Computed values

| Formula | Functional | Result |
|---|---|---|
| Ti3AlC2/AlN(000-1) contact | DFT-r2SCAN | interface energy 0.02 J m⁻² |
| TiGe2(010) on top of HfB12(111) | r2SCAN+rVV10 | shortest distance across the interface 2.17 Å; junction contact potential -1.44 eV |